DFT results

Crystal	Symmetry	Case	Functional	Remark	Result
a-Si₃N₄ with 4.3 NH₂/nm² and 4.3 NH/nm²	-	Mo(CO)6 adsorbed on a full inhibitor layer of methanesulfonic acid (bound by MeSO3H + NH2* → CH3SO3* + NH3; 3.4 per nm²), less one molecule per cell,, lateral cell area 1.16 nm², under 10 Pa of gas	transition-state theory on HSE06-D3(BJ)//r2SCAN+rVV10	not checked against measurements; one patch of a glass that a learned potential made; the slab has a lower form; with estimated vibrations	log10 of the equilibrium site occupancy (fraction of sites) by the intact molecule at 250 °C, neglecting reactions -5.9
Al₇BN₈	Cm	Zr substituting for B, chemically ordered alloy	DD-RSH-CAM	less sure for a partly filled d or f shell; this method missed its lab check	donor level (+1/0) above E_v 4.65 eV; donor level (+1/0) below E_c 1.27 eV
amorphous InGaZnO4 with 6.9 OH per nm²	-	Zr atom (bonded to 4 Cl, and to 2 O of the surface) of intact adsorbed ZrCl4, coverage 0.86 per nm²	r2SCAN+rVV10	one small patch, and a learned potential made the glass; the surface is metastable, as it has a lower form; a bond of the surface opens	minimum Zr–Cl bond length 2.41 angstrom; longest Zr–Cl bond length 2.59 angstrom; shortest Zr–O_surf bond distance 2.00 angstrom; longest adsorbate–surface Zr–O bond 2.22 angstrom; height above the topmost non-hydrogen atom of the adsorbate-free surface 0.1 angstrom
hydroxylated α-Al₂O₃(0001) (15.3 bridging OH/nm²)	-	N atom (in a molecule with no bond to the surface; bonded to 2 H and C; accepting an H bond from O) of intact adsorbed aniline, θ = 0.73 nm⁻²	HSE06 ΔSCF on r2SCAN+rVV10 geometries	-	nitrogen 1s ionisation energy referred to the adsorbate-free surface's vacuum level after calibration against a single measured line 404.77 eV
hydroxylated monoclinic ZrO₂(001) with 7.5 bridging OH/nm²	-	reaction O-H* + AlEt3 → O-AlEt2* + C2H6 (first ligand exchange), surface cell area 1.07 nm²	RPBE//r2SCAN+rVV10	not checked against measurements	energy of adsorption before reaction, with negative values for bound states 0.18 eV; E_rxn (separated products vs. separated reactants) -1.37 eV; E(separated products, best site found) − E(separated reactants) -2.11 eV; E_rxn with the gaseous product still adsorbed, relative to the separated reactants -1.16 eV; energy cost of desorbing the gaseous product from the surface -0.21 eV
clean 2×1-reconstructed Si(001) surface with one Ge impurity just beneath the reaction site	-	reaction GeH4(g) → GeH3* + H* (dissociative adsorption) at the two atoms of one dimer (bare Si and bare Si), surface cell area 2.36 nm²	transition-state theory on rev-vdW-DF2//r2SCAN+rVV10	r2SCAN+rVV10 missed its lab check on barriers	lg(r/s⁻¹) per free surface site, gas → TS, 1 Torr, 400 °C 2.9; lg(r/s⁻¹) per free surface site, gas → TS, 1 Torr, 600 °C 2.9; lg(r/s⁻¹) per free surface site, gas → TS, 1 Torr, 800 °C 3.0; lg(r/s⁻¹) per free surface site, gas → TS, 1 Torr, 1000 °C 3.1; log10[k(400 °C)/s⁻¹], starting from the adsorbed state 9.6; log10[k(600 °C)/s⁻¹], starting from the adsorbed state 10.2
amorphous In-Ga-Zn oxide (In:Ga:Zn = 1:1:2)	-	Ga atom (neighbours O at 1.80, 1.82 and 1.86 Å; H at 1.68 Å; nearest metal Zn at 2.88 Å; 1.68 Å from the defect) at an O vacancy holding one H (charge +1; as H on metal; the missing O was bonded to 1 In, 1 Ga and 2 Zn; nearest metals Zn at 1.9 Å, Ga at 1.9 Å, In at 2.2 Å, Zn at 2.4 Å and In at 3.4 Å)	HSE06 on r2SCAN geometries	such values missed their lab check; a learned potential made the glass; the sign means little, as η is near 1	⁷¹Ga quadrupole coupling constant (C_Q) 17.2 MHz; quadrupolar asymmetry parameter η_Q 0.91
the gas-phase reaction TiCl3(OEt) → TiCl3 + OEt	-	-	PBE0-D3(BJ)	-	r(Ti-O), leaving ligand, reactant geometry 1.716 angstrom; total Wiberg-Mayer bond order to the dissociating ligand 1.23; inverse compliance constant of the breaking bond 510 N/m; q_Bader(leaving ligand) in the reactant -0.43 e; ΔE_elec for dissociation into unrelaxed fragments 424 kJ/mol
Ru(hfac)2 adsorbed on Ru(0001)	-	hfac: hexafluoroacetylacetonate	rev-vdW-DF2	-	shortest bond between an Ru atom of the adsorbate and an Ru atom of the surface 2.52 angstrom; nearest-neighbour O_ads–Ru_surf distance 2.07 angstrom; nearest-neighbour C_ads–Ru_surf distance 2.17 angstrom; max. Ru-O bond length (adsorbate) 2.10 angstrom; max. O-C bond length (adsorbate) 1.42 angstrom; longest C-C bond length in the adsorbate 1.53 angstrom
Mo(110) (clean surface)	-	C atom (bonded to 3 H and C; one of 2 alike) of intact adsorbed SiMe3(NEt2), θ = 0.89 nm⁻²	RPBE ΔSCF on r2SCAN+rVV10 geometries	not checked against measurements; the hole is probably overscreened in this small cell; a charge-transfer final state, so the main line may lie higher	core-level C 1s binding-energy shift (relative to C bonded to 3 H and C in gaseous SiMe3(NEt2), after adding the adsorbate-free surface's work function) -0.21 eV
CHC + O → C2 + OH reaction with all species adsorbed on Rh(111)	-	-	harmonic transition-state theory on optB88-vdW//rev-vdW-DF2	the same calculation in rev-vdW-DF2 missed its lab check on barriers	log₁₀(k_1/s⁻¹), forward step, per site with θ = 1 for each adsorbed reactant, T = 200 °C -3.7; log₁₀(k_1/s⁻¹), forward step, per site with θ = 1 for each adsorbed reactant, T = 300 °C -0.7; log₁₀(k_1/s⁻¹), forward step, per site with θ = 1 for each adsorbed reactant, T = 400 °C 1.5; log₁₀(k_−1/s⁻¹), reverse step, per site with θ = 1 for each reacting adsorbate, T = 300 °C 6.3
F⁻ + ZrF₃(C₂H₄)⁺ ion-pair channel of gas-phase ZrF₄(C₂H₄) under electron impact	-	-	B2GP-PLYP-D3(BJ)//ωB97X-D3(BJ)	not checked against measurements	thermodynamic threshold (T = 0 K) 9.72 eV
Hf in place of one Ni atom 0.2 Å below the Al/Ni-terminated NiAl(110) surface	-	-	RPBE on rescaled rev-vdW-DF2 geometries	the same calculation in rev-vdW-DF2 missed its lab check on pure metals; run without spin, though it may be magnetic	incorporation energy of Hf in place of Ni with respect to crystalline Hf and ferromagnetic crystalline Ni 1.26 eV; solute segregation energy (zero at the corresponding site 4.2 Å deep, negative where this site is more stable) -1.08 eV
Al₃Sc(111) slab, Al/Sc-terminated, with adsorbed atomic I	-	-	r2SCAN+rVV10//rev-vdW-DF2	the same calculation in rev-vdW-DF2 missed its lab check on binding energies	harmonic ΔG_ads at 200 °C, 10 Pa -2.12 eV; harmonic ΔG_ads at 300 °C, 10 Pa -1.92 eV; harmonic ΔG_ads at 400 °C, 10 Pa -1.72 eV
(001) silicon with a nitrided SiO₂ dielectric	-	Si atom (bonded to 4 O at 1.60 to 1.61 Å; 4.0 Å into the amorphous SiO2 from the interface) in a stack	HSE06 ΔSCF	atoms' shifts narrowly missed their lab check; one small model of the interface; the frozen core made Si's shifts 12% too large in test molecules; includes this model's interface dipole	ΔE_B(Si 2p) referenced to the average line position inside the silicon 3.78 eV
gas-phase dissociative ionization e⁻ + Nb(NtBu)(OH)2 → Nb(NtBu)(OH)⁺ + OH + 2 e⁻	-	-	r2SCAN-D4//ωB97X-D3(BJ)	not checked against measurements	thermodynamic threshold (T = 0 K) 11.50 eV